First-principles data

RPBE predicts that a vacancy–titanium defect pair (V$_{Ni}$–Ti$_{i}$) in NiSi$_{2}$ (Fm$\bar{3}$m) (in a hole beside the vacant site) (remark: not checked against measurements; the real crystal may never be dilute in its defects) has a formation energy relative to that of Ti on Ni's site of -0.29 eV, a formation energy relative to the most stable Ti site in the extreme Ni-rich limit, where a native defect has zero formation energy of 1.28 eV, a formation energy relative to the most stable Ti site in the extreme Si-rich limit, where a native defect has zero formation energy of 0.00 eV and a formation energy above that of the most favorable Ti site, for chemical potentials at the middle of their allowed range of 0.53 eV. r2SCAN meta-GGA predicts that a germanium–carbon defect pair (Ge$_{Zr}$–C$_{O}$) in monoclinic ZrO$_{2}$ (charge -2, at a 4-fold site of O, C1 symmetry, atom: the defect's C, with 1 Ge, 3 Zr and 2 O as neighbours) has an Einstein wavenumber ν̃_E in the stiffest direction with the remaining atoms held fixed of 764 cm⁻¹, a second-highest vibrational wavenumber from the single-atom partial Hessian (all other atoms frozen) of 571 cm⁻¹ and an Einstein wavenumber along the softest principal axis (all other atoms fixed) of 499 cm⁻¹. HSE06 ΔSCF on r²SCAN geometries predicts that an O atom (of a hydroxyl; neighbours Ga at 1.91 Å (which has 4 O), Ga at 1.93 Å (4 O); H at 0.980 Å; 0.98 Å from the defect) at interstitial H (charge -1; as a hydroxyl; nearest metals Ga at 2.4 Å, Ga at 2.4 Å, Zn at 2.6 Å, Ga at 3.2 Å and Ga at 3.3 Å) in a-InGaZnO$_{4}$ obtained at a quenching rate of 3 K ps⁻¹ (remark: a learned potential made the glass; it may ionize in a larger cell; metals trap two of the electrons, and in HSE06 such forms are almost never as stable as charge +1; without the cell's charged background, about 0.2 eV higher per unit of positive charge) has a XPS chemical shift ΔE$_{b}$ of the O 1s level relative to its mean in the defect-free film of 2.02 eV. r²SCAN+rVV10 with PBEsol's Born charges and ε∞ gives perovskite-structured LaLuO$_{3}$ (monodomain Pnma phase, (110) film biaxially strained by -2%, pseudocubic setting with a ≤ b, fixed-strain response at 0 K) (remark: not checked against measurements) an out-of-plane ε$_{r}$ between E = −1 and +1 MV/cm of 25.3, a change in out-of-plane polarization from 0 to 1 MV/cm of 2.15 μC/cm2 and a stored energy density at an out-of-plane field of 1 MV/cm of 1.08 J/cm³. r2SCAN meta-GGA predicts that the recoil ejection of NH2 from the surface of AlN(10$\bar{1}$0):NH$_{2}$,H (NH$_{2}$ on each top Al, H on each top N) (center-of-mass impulse on NH$_{2}$ along the outward normal, with its N atom 0.77 Å below the highest atom and 1 N-Al bond to the substrate, cell area 0.93 nm², T = 0 K) (remark: not checked against measurements) has a rigid separation energy of neutral NH$_{2}$ from the surface (no atoms relaxed) of 4.67 eV. r²SCAN on PBEsol geometries gives Ir on Nb's site at the 1/2⟨111⟩ edge dislocation in Nb (Im-3m) (Burgers vector 1/2⟨111⟩, line along ⟨112⟩, glide plane (110), one defect per 8.0 Å of line) (remark: this method missed its lab check in other metals) a binding energy to the dislocation (positive = attractive) of 0.04 eV. RPBE + harmonic transition-state theory on rescaled r²SCAN geometries and vibrations gives O$_{i}$ migration in WC (P$\bar{6}$m2) (direction of maximum diffusivity, only weakly anisotropic, in 1 bar O$_{2}$, extrapolated from the dilute limit ignoring compound formation) (remark: not checked against measurements; a lower path may have been missed) a log₁₀[Φ/(atoms m⁻¹ s⁻¹)] at 100 °C of -53.3, a log₁₀[Φ/(atoms m⁻¹ s⁻¹)] at 400 °C of -21.4 and a log₁₀[Φ/(atoms m⁻¹ s⁻¹)] at 800 °C of -6.6. LAK with a full core hole on r²SCAN geometries predicts that an O atom (neighbours In at 2.06 Å (which has 5 O), In at 2.16 Å (5 O), In at 2.32 Å (6 O); 2.36 Å from the defect) at an O vacancy (charge +2; the missing O was bonded to 4 In; nearest metals In at 2.1 Å, In at 2.2 Å, In at 2.4 Å, In at 2.8 Å and In at 3.6 Å) in amorphous ternary oxide containing indium and zinc in a mole ratio of 5 to 1 (remark: such values missed their lab check; a learned potential made the glass) has a ΔE$_{onset}$ (O K-edge XAS, relative to the same atom without the defect) of -1.29 eV and a shift in the center of gravity of the O K-edge absorption relative to the same atom without the defect of 0.50 eV. PBEsol on HSE06 geometries predicts that an yttrium–sulfur defect pair (Y$_{Hf}$–S$_{O}$) in monoclinic HfO$_{2}$ (charge 0, spin 1/2, on the O site with 3 Hf at a mean 2.08 Å, about C1 symmetry, nucleus: O with 3 Hf at 2.06 to 2.24 Å and 1 S at 2.35 Å, 2.35 Å from the atom with the most spin) (remark: this charge is never the stable one) has a ¹⁷O hyperfine coupling (A$_{xx}$ + A$_{yy}$ + A$_{zz}$)/3 of -36.1 MHz, an anisotropic part b of the ¹⁷O hyperfine interaction (A∥ = a$_{iso}$ + 2b) of -41.5 MHz, an e²qQ/h for ¹⁷O of -2.84 MHz and a site spin magnetisation (Voronoi-cell integration) of 0.260 electrons. LC-ωPBE-D3(BJ)/SMD//B3LYP-D4 predicts that the breaking of the germanium-germanium bond in GeH$_{2}$(OH)-GeH$_{3}$ (a molecular model of germanium) by the NH$_{2}$O⁻ ion in water (3 additional explicit water molecules, 1 M etchant, associative mechanism) (remark: this method missed its lab check; no saddle was found, so a constrained structure stands in for it) has a Gibbs free energy change at 25 °C from the separated reactants to transition state 1 (Ge-O bond-forming step) of 27.5 kJ mol⁻¹. r²SCAN with semicore states gives an O atom (bonded to 3 In and 1 Ga at 1.86 to 2.56 Å) in amorphous In-Ga oxide (In:Ga = 2:1) (defect-free, quenched sample 3) (remark: such values missed their lab check; a learned potential made the glass) an oxygen-17 quadrupolar coupling C_Q of 4.19 MHz. G0W0@ωB97X-D3(BJ)//ωB97X-D3(BJ) predicts that gaseous FeI2(CO)3 (name: tricarbonyldiiodoiron) (remark: not checked against measurements; a ground state's spin is unsure) has an ionization energy of occupied level 13, counted from the highest, degenerate levels grouped of 10.9 eV, an ionization energy of occupied level 14, counted from the highest, degenerate levels grouped of 10.9 eV, an ionization energy of occupied level 15, counted from the highest, degenerate levels grouped of 11.4 eV, an ionization energy of occupied level 16, counted from the highest, degenerate levels grouped of 11.8 eV, an ionization energy of occupied level 17, counted from the highest, degenerate levels grouped of 11.9 eV and an ionization energy of occupied level 18, counted from the highest, degenerate levels grouped of 15.8 eV. r²SCAN+rVV10 gives an I atom (bonded to Hf, and to Si of the surface) of intact adsorbed HfI4 on NiSi(010) (clean surface, Pnma indexing, b = shortest axis) (areal coverage of 0.89 per square nanometer) (remark: the thin slab distorts; the surface is metastable, as it has a lower form; partly dissociated, with a bond stretched by over 18%; at best metastable, as a reacted form is lower) a bond distance R(I–Hf) of 3.21 Å, a d(I–Si_surf) of 2.64 Å and a z − z(top heavy atom of the adsorbate-free surface) of 2.3 Å. HSE06 ΔSCF on r²SCAN+rVV10 geometries gives an F atom (in F3S, which has no bond to the surface; bonded to S; F-S 1.53 Å) of reacted SF6 (split into F3S (with no bond to the surface), 2 × F (on In) and F (on P)) on bare InP (110) substrate (areal coverage of 0.68 per square nanometer) (remark: not checked against measurements; other products may be lower; less sure, as electrons probably drifted into a level that the hole pulls down; a charge-transfer final state, so the main line may lie higher) a F 1s core-electron binding energy shift (ΔCEBE) relative to F bound to S in an isolated SF$_{6}$ molecule of -1.47 eV. rev-vdW-DF2 gives a bilayer of GaSe-type Ga2SSe (Se-Ga-Ga-S from the bottom) on GaSe midway between AbbA BaaB and AbbA CbbC stacking (stacking sequence read from the bottom up, capital letters denote anions, lattice-matched by strain) (remark: not checked against measurements) an electrostatic potential difference (vacuum above minus vacuum below) of -265.0 mV. HSE06 hybrid DFT predicts that tantalum at an interstitial site (Ta$_{i}$) in alpha-Al$_{2}$O$_{3}$ (total magnetic moment 1 μB for q = 0 and 2 μB for q = -1, metastable configuration at q = 0) (remark: one charge is never the lowest (negative U); the spin is unsure; such energies were too low in their lab check) has a vertical optical transition energy for electron ionization at q = -1 of 3.01 eV and a classical (Franck-Condon) emission energy for radiative hole capture at charge -1 of 5.10 eV. LAK on r²SCAN geometries gives As-site-doped InAs (F-43m) with 5.6×10²⁰ N atoms per cm³ (3.12% of that sublattice) (neutral dopants in a periodic supercell, lattice constants fixed at the undoped r2SCAN+rVV10 values, without SOC) (remark: not checked against measurements) a theoretical energy gap of the pure host crystal of 0.593 eV and a theoretical doped-supercell band gap (filled to empty bands, sampled k-points) of 0.267 eV. RPBE//r²SCAN+rVV10 predicts that the etch step (*O)2TiF2 + HF(g) → (*O)TiF3 + *OH (HF breaking the Ti-O back bond; once the site has reacted with 1 HF; Ti in place of the reacting Si atom; the site also has a dative bond to *OH) on α-cristobalite SiO2(101) with 4.9 single silanols per nm² (1.63 nm² cell) (remark: r2SCAN+rVV10 missed its lab check on barriers) has a reverse activation energy of 0.44 eV. B3LYP-D4/C-PCM gives the first transition state in aqueous cleavage of the Si-N bond of Si(NH$_{2}$)$_{3}$-NH$_{2}$ (cluster model of silicon nitride) by F⁻ (2 further explicit waters, etchant at 1 mol/L, associative path; at this point: Si-F forms) a Si–N distance to the leaving group of 1.738 Å, an absolute value of the imaginary frequency of 158 cm⁻¹, a d(Si–F) of the forming bond of 2.277 Å and an angle between the incoming and leaving groups at the reaction center of 81 degrees. RPBE//rev-vdW-DF2 gives ScI$_{2}$_ad → ScI_ad + I_ad on the (010) facet of ScSi terminated by both Sc and Si (axis lengths c < a < b) a forward activation barrier from the adsorbed reactant of 0.92 eV. r²SCAN+rVV10//rev-vdW-DF2 gives the reaction Pt(CH3)2(CO)2* + H* → Pt(CH3)(CO)2* + CH4* on Si-terminated PtSi(011) (axes b < a < c) precovered with 2.5 H per nm² (1.58 nm² cell) (remark: the same calculation in rev-vdW-DF2 missed its lab check on clean surfaces' barriers) an E$_{TS}$(covered) − E$_{TS}$(clean), both relative to the gas phase of 0.05 eV. r²SCAN ΔSCF on r²SCAN+rVV10 geometries gives a Cl atom (in BCl2; bonded to B) of reacted BCl3 (split into BCl2 (on Ga and O) and Cl (on Ga)) on beta-Ga$_{2}$O$_{3}$ (010) (clean surface) (areal coverage of 0.73 per square nanometer) (remark: not checked against measurements; the surface is metastable, as it has a lower form; other products may be lower) a Cl 2p3/2 core-electron binding energy shift (ΔCEBE) relative to Cl bound to B in an isolated BCl$_{3}$ molecule of -1.59 eV, a Cl 2p3/2 CLS in the initial-state approximation, relative to Cl bonded to B in isolated BCl$_{3}$ molecules of -0.33 eV and a final-state contribution to the Cl 2p3/2 core-level shift relative to Cl bonded to B in gas-phase BCl$_{3}$ of -1.26 eV. HSE06 on r²SCAN geometries gives an O atom (bonded to 2 Ga and 1 Zn; 2.91 Å from the defect) at an O vacancy holding one H (charge +1; as H on metal; the missing O was bonded to 1 Ga and 2 Zn; nearest metals Ga at 1.8 Å, Zn at 2.1 Å, Zn at 2.8 Å, Zn at 3.2 Å and Zn at 3.3 Å) in amorphous In-Ga-Zn oxide (In:Ga:Zn = 1:1:4) (remark: such values missed their lab check; a learned potential made the glass) an oxygen-17 quadrupolar coupling C_Q of 5.00 MHz. transition-state theory with Eckart tunneling on ωB97M-V//ωB97X-D3(BJ) gives the gas-phase protonolysis VOCl$_{3}$ + (CH$_{3}$)$_{3}$CNH$_{2}$ → VO((CH$_{3}$)$_{3}$CNH)Cl$_{2}$ + HCl (remark: this method missed its lab check on rates) a base-10 logarithm of the limiting high-pressure rate constant k$_{∞}$ in cm³ molecule⁻¹ s⁻¹ at 100 °C of -21.6, a base-10 logarithm of the limiting high-pressure rate constant k$_{∞}$ in cm³ molecule⁻¹ s⁻¹ at 200 °C of -20.3, a base-10 logarithm of the limiting high-pressure rate constant k$_{∞}$ in cm³ molecule⁻¹ s⁻¹ at 300 °C of -19.5 and a base-10 logarithm of the limiting high-pressure rate constant k$_{∞}$ in cm³ molecule⁻¹ s⁻¹ at 400 °C of -18.8. LAK ΔSCF on r²SCAN geometries predicts that an O atom (neighbours Ga at 1.82 Å (which has 3 O), Ga at 1.91 Å (4 O), Zn at 1.96 Å (4 O); 2.69 Å from the defect) at an O vacancy with one H 2.2 Å away (charge -1; as H on metal; the missing O was bonded to 3 Ga; the metals nearest to the vacant site are Ga at 1.6 Å, Ga at 1.6 Å, Ga at 2.5 Å, Ga at 3.2 Å and Ga at 3.3 Å) in amorphous In-Ga-Zn oxide (In:Ga:Zn = 1:3:2) (remark: not checked against measurements; a learned potential made the glass; metals trap two of the electrons, and in HSE06 such forms are almost never as stable as charge +1; without the cell's charged background, about 0.2 eV higher per unit of positive charge) has a XPS chemical shift ΔE$_{b}$ of the O 1s level relative to its mean in the defect-free film of -0.55 eV. r²SCAN-D4/SMD//B3LYP-D4 predicts that the aqueous cleavage of the Ge-O bond of Ge(OH)-OGeOH (a cluster model of GeO) by F⁻ (3 further explicit waters, etchant at 1 mol/L, associative path) (remark: this method missed its lab check; counts from a minimum that may not be reached) has a ΔG‡ at 25 °C (maximum rise in G from the reactants or any prior on- or off-path minimum) of 65.4 kJ mol⁻¹ and a log10(k$_{Eyring}$/s⁻¹) per bond at 25 °C with 1 mol/L etchant of 1.3. PBEsol ΔSCF on r²SCAN geometries predicts that a vacancy of O next to interstitial H in rutile GeO2 (P42/mnm) (charge +1, atom: Ge with 5 O at 1.79 to 1.86 Å, 2.1 Å from the defect) (remark: such values missed their lab check; the H fills the vacancy) has a Ge 2p core-level shift relative to the perfect crystal of 0.50 eV. binary-encounter-Bethe (BEB) theory on G0W0 levels//ωB97X-D3(BJ) gives gaseous PH2Cl (name: chlorophosphine) (remark: not checked against measurements) a Maxwellian electron-impact ionization rate coefficient at T$_{e}$ = 2 eV of 2e-16 m³/s, a Maxwellian electron-impact ionization rate coefficient at T$_{e}$ = 3 eV of 1.7e-15 m³/s, a Maxwellian electron-impact ionization rate coefficient at T$_{e}$ = 5 eV of 1.2e-14 m³/s and a Maxwellian electron-impact ionization rate coefficient at T$_{e}$ = 10 eV of 6e-14 m³/s. harmonic transition-state theory on r²SCAN+rVV10//rev-vdW-DF2 gives Si$_{2}$Cl$_{6}$* splitting into 2 SiCl$_{3}$* on Si-terminated CoSi$_{2}$(111) precovered with 5.4 Co per nm² (simulation cell of 1.12 nm² in the surface plane) (remark: the same calculation in rev-vdW-DF2 missed its lab check on clean surfaces' barriers; may include the slab's own magnetism; the path may rise further; only an estimate, as no saddle converged; may be too fast, as any rise to the separated fragments isn't counted) a base-10 logarithm of the forward reaction rate constant in s⁻¹ at 200 °C of 11.5, a base-10 logarithm of the forward reaction rate constant in s⁻¹ at 300 °C of 11.7, a base-10 logarithm of the forward reaction rate constant in s⁻¹ at 400 °C of 11.8 and a log10 of the reaction probability per gas-surface collision at 300 °C of 0.0. ωB97X-D3(BJ) (ωB97X-V for some structures) gives the homogeneous gas reaction in which W(CH$_{3}$)$_{6}$ and BH$_{3}$ swap ligands to yield WH(CH$_{3}$)$_{5}$ and BH$_{2}$CH$_{3}$ a molar activation entropy from infinitely separated reactants along the singlet reaction path at 1 bar and 298 K of -145.0 J/(mol K) and a ΔZPVE from the separated reactants to the singlet TS of 7.8 kJ mol⁻¹. r²SCAN with semicore states predicts that an O atom (bonded to 2 Ga and 1 Zn at 1.85 to 1.99 Å) in a-In–Ga–Zn–O with cation ratio In:Ga:Zn = 1:3:6 (quenched structure 7, no defects) (remark: such values missed their lab check; a learned potential made the glass) has an oxygen-17 quadrupolar coupling C_Q of 5.95 MHz. PBE0-D3(BJ)/SMD//B3LYP-D4 gives the aqueous cleavage of the Si-O bond of Si(CH3)(OH)2-OSi(OH)3 (a cluster model of a low-k organosilicate) by HF with HCl (3 further explicit waters, etchant at 1 mol/L, its parts already together, associative path) (remark: this method missed its lab check; the change with temperature is unreliable) a common logarithm of the transition-state theory (TST) rate per bond per second with 1 molar pre-associated etchant at 80 °C of 4.3.